SevenNet-0 (machine-learned potential) predicts that a Fe substitutional on Ge in α-GeSe (space group Pnma, #62) (1 of 16 replaced) (remark: doubtful: it includes the strain energy of another functional's geometry) has a substitution energy of 1.4 eV.
GAM gives a Ba substitutional on La (8-fold site) in La4IrO7 (space group C2/m, #12) (1 of 12 replaced) (remark: doubtful: it includes the strain energy of another functional's geometry) a substitution energy of 2.4 eV.
SevenNet-0 (machine-learned potential) predicts that a Sb substitutional on Ru in C54 RuAl2 (1 of 8 replaced) has a substitution energy of 3.4 eV.
PET-OMat-S (machine-learned potential) gives a Na substitutional on Mo in δ1-MoN (1 of 27 replaced) a substitution energy of -0.4 eV.
AM05 gives Pb substituting for Sn in stannite Cu2MnSnSe4 (space group I-42m) (1 in 4) (remark: doubtful: it includes the strain energy of another functional's geometry) a substitution energy of 0.3 eV.
rMS-RPBEl gives a Mo substitutional on Ta in TaNbSi (space group Fmmm, #69) (1 of 12 replaced) (remark: doubtful: it includes the strain energy of another functional's geometry) a substitution energy of 0.4 eV.
SOGGA gives an Au substitutional on Pd in Sr2Pd (space group I4/mmm, #139) (1 of 9 replaced) (remark: doubtful: it includes the strain energy of another functional's geometry) a substitution energy of -0.4 eV.
HSE06 hybrid DFT gives a Hf substitutional on Ca in CaPd4Bi2 (space group P42/mnm, #136) (1 of 4 replaced) (remark: doubtful: it includes the strain energy of another functional's geometry) a substitution energy of 1.2 eV.
r2SCAN meta-GGA gives a Hf substitutional on Sc in YScPt2 (space group Fm-3m, #225) (1 of 8 replaced) a substitution energy of 0.6 eV.
HSE06 hybrid DFT gives Mg substituting for Au in LaAuO3 (space group P21/m) (1 in 6) (remark: doubtful: it includes the strain energy of another functional's geometry) a substitution energy of -2.7 eV.
r2SCAN meta-GGA gives a Ba substitutional on La in double perovskite MgLa2GeO6 (1 of 6 replaced) a substitution energy of 4.3 eV.
HSE06 hybrid DFT predicts that a Hg substitutional on Al in antiperovskite Y3AlC (1 of 8 replaced) (remark: doubtful: it includes the strain energy of another functional's geometry) has a substitution energy of 0.2 eV.
rVV10 predicts that an In substitutional on Sn (site 2 of 4) in Sn4GeS4Se6 (space group P3m1, #156) (1 of 12 replaced) (remark: doubtful: it relaxed to a cell whose proportions differ from the given one's by over 8%) has a substitution energy of 0.3 eV.
MACE-MPA-0 (machine-learned potential) gives a Fe substitutional on Ni in Co4NiAg3 (space group Pmm2, #25) (1 of 4 replaced) a substitution energy of -0.1 eV.
PET-MAD-S 1.6 (machine-learned potential) predicts that an Au substitutional on Pd in Pt9Pd2Sb (space group P4/mmm, #123) (1 of 8 replaced) has a substitution energy of 0.3 eV.
r2SCAN meta-GGA predicts that a Cd substitutional on Zn in chalcopyrite ZnSnAs2 (1 of 8 replaced) has a substitution energy of 0.4 eV.